DFT results

With DFT (r2SCAN), we obtain for Mg₃Zn₄Ga₄ [Immm] a nearest neighbours (Zn–Ga) of 2.45 Å, a nearest neighbours (Mg–Ga) of 2.97 Å and a nearest neighbours (Mg–Zn) of 2.98 Å.

Calculations on TlPbInF₆ [Imma] with DFT (r2SCAN) yield a nearest neighbours (In–F) of 2.05 Å, a nearest neighbours (Pb–F) of 2.41 Å and a nearest neighbours (Tl–F) of 2.86 Å.

Calculations on Mg₇Sn [I4/mmm] with DFT (r2SCAN) yield a nearest neighbours (Mg–Mg) of 3.15 Å and a nearest neighbours (Mg–Sn) of 3.16 Å.

Calculations on Pd₆ZnAl [P4/mmm] with DFT (r2SCAN) yield a nearest neighbours (Pd–Al) of 2.72 Å, a nearest neighbours (Pd–Pd) of 2.72 Å and a nearest neighbours (Pd–Zn) of 2.74 Å.

With r²SCAN+rVV10, we obtain for Cs6WP4 [P63mc] a nearest neighbours (W–P) of 2.31 Å and a nearest neighbours (Cs–P) of 3.47 Å.

With r²SCAN+rVV10, we obtain for Cs₂TlBaBr₆ [P2₁/c] a nearest neighbours (Tl–Br) of 2.95 Å, a nearest neighbours (Ba–Br) of 3.15 Å and a nearest neighbours (Cs–Br) of 3.59 Å.

Calculations on CuP₄S₃Br [P1̄] with r²SCAN+rVV10 yield a nearest neighbours (P–S) of 2.08 Å, a nearest neighbours (Cu–P) of 2.20 Å and a nearest neighbours (Cu–Br) of 2.42 Å.

With DFT (r2SCAN), we obtain for Nb3MoGa2C2 [P3m1] a nearest neighbours (Mo–C) of 2.12 Å, a nearest neighbours (Nb–C) of 2.18 Å, a nearest neighbours (Mo–Ga) of 2.74 Å and a nearest neighbours (Nb–Ga) of 2.81 Å.

With r²SCAN+U, we obtain for Cs₂BaU₂O₇ [I4/mmm] a nearest neighbours (U–O) of 1.98 Å, a nearest neighbours (Ba–O) of 2.96 Å and a nearest neighbours (Cs–O) of 3.14 Å.

With r²SCAN+rVV10, we obtain for SrCeAg₂Br₈ [P1̄] a nearest neighbours (Ag–Br) of 2.59 Å, a nearest neighbours (Ce–Br) of 2.76 Å and a nearest neighbours (Sr–Br) of 3.00 Å.

Calculations on TlCeAlS₄ [P2₁/m] with r²SCAN+rVV10 yield a nearest neighbours (Al–S) of 2.21 Å, a nearest neighbours (Ce–S) of 2.74 Å and a nearest neighbours (Tl–S) of 3.08 Å.

Calculations on C₁₀H₁₆CuIN₄S₂ [C2/c] with r²SCAN+rVV10 yield a nearest neighbours (H–C) of 1.08 Å, a nearest neighbours (N–C) of 1.36 Å, a nearest neighbours (C–S) of 1.71 Å, a nearest neighbours (Cu–S) of 2.20 Å and a nearest neighbours (Cu–I) of 2.55 Å.

With DFT (r2SCAN), we obtain for RaPdO₃ [P6₃/mmc] a nearest neighbours (Pd–O) of 2.02 Å and a nearest neighbours (Ra–O) of 2.93 Å.

With DFT (r2SCAN), we obtain for La₅Ag₂Ga₂ [Cmce] a nearest neighbours (Ga–Ga) of 2.57 Å, a nearest neighbours (La–Ag) of 3.18 Å and a nearest neighbours (La–Ga) of 3.20 Å.

Calculations on InCr₂F₆ [C2] with r²SCAN+U yield a nearest neighbours (Cr–F) of 1.89 Å and a nearest neighbours (In–F) of 2.56 Å.

Calculations on LaCdAsO [P4/nmm] with DFT (r2SCAN) yield a nearest neighbours (La–O) of 2.41 Å and a nearest neighbours (Cd–As) of 2.76 Å.

With DFT (r2SCAN), we obtain for Sc2RuPdGa4 [Amm2] a nearest neighbours (Ru–Ga) of 2.53 Å, a nearest neighbours (Pd–Ga) of 2.55 Å, a nearest neighbours (Sc–Ru) of 2.73 Å and a nearest neighbours (Sc–Pd) of 2.79 Å.

With r²SCAN+rVV10, we obtain for K₄Au₂SbP [Amm2] a nearest neighbours (Au–P) of 2.39 Å, a nearest neighbours (Au–Sb) of 2.66 Å, a nearest neighbours (K–K) of 3.32 Å and a nearest neighbours (K–P) of 3.37 Å.

With DFT (r2SCAN), we obtain for BaRuTaO₆ [P312] a nearest neighbours (Ru–O) of 1.96 Å, a nearest neighbours (Ta–O) of 1.99 Å and a nearest neighbours (Ba–O) of 2.70 Å.

With DFT (r2SCAN), we obtain for YMg₂Co₉ [R3̄m] a nearest neighbours (Co–Co) of 2.40 Å, a nearest neighbours (Mg–Co) of 2.80 Å and a nearest neighbours (Y–Co) of 2.83 Å.

With DFT (r2SCAN), we obtain for Ca₃Cu₂Zn₂Si₄ [Immm] a nearest neighbours (Cu–Si) of 2.33 Å, a nearest neighbours (Zn–Si) of 2.53 Å, a nearest neighbours (Ca–Cu) of 3.10 Å and a nearest neighbours (Ca–Si) of 3.10 Å.

With DFT (r2SCAN), we obtain for Rb₃KRu₂O₈ [P3̄m1] a nearest neighbours (Ru–O) of 1.74 Å, a nearest neighbours (K–O) of 2.60 Å and a nearest neighbours (Rb–O) of 2.70 Å.

With DFT (r2SCAN), we obtain for Cu₂FeGeS₄ [Pmn2₁] a nearest neighbours (Ge–S) of 2.25 Å, a nearest neighbours (Cu–S) of 2.28 Å and a nearest neighbours (Fe–S) of 2.30 Å.

With DFT (r2SCAN), we obtain for Ti₃RhIrIn₃ [P6̄] a nearest neighbours (Ti–Ir) of 2.66 Å, a nearest neighbours (Ti–Rh) of 2.68 Å and a nearest neighbours (Rh–In) of 2.85 Å.